Crystal  Symmetry  Theory  Result
Sr3Al5  P63/mmc, no. 194  r²SCAN  ħω_p (intraband, unscreened) 3.22 eV; minimum unscreened plasma energy over polarizations 3.16 eV; lowest plasmon energy 11.69 eV; −ε1/ε2 at 633 nm 0.02; solar absorptance of an opaque sample 44 %; luminous transmittance of a 10 nm thick film 24 %
Sc2NiPt3Ga2  P3m1, no. 156  r²SCAN  ħω_p (intraband, unscreened) 4.56 eV; minimum unscreened plasma energy over polarizations 3.45 eV; lowest plasmon energy 13.62 eV; −ε1/ε2 at 633 nm 0.13; solar absorptance of an opaque sample 42 %; luminous transmittance of a 10 nm thick film 32 %
SrNiGa  C2/m  r²SCAN  ħω_p (intraband, unscreened) 3.78 eV; minimum unscreened plasma energy over polarizations 2.62 eV; lowest plasmon energy 11.80 eV; −ε1/ε2 at 633 nm 0.30; solar absorptance of an opaque sample 39 %; luminous transmittance of a 10 nm thick film 34 %
Co4Ga3Al  P4/mmm, no. 123  r²SCAN  ħω_p (intraband, unscreened) 4.38 eV; minimum unscreened plasma energy over polarizations 3.20 eV; solar absorptance of an opaque sample 48 %; luminous transmittance of a 10 nm thick film 31 %; average interband ε₂ between 800 and 2500 nm 22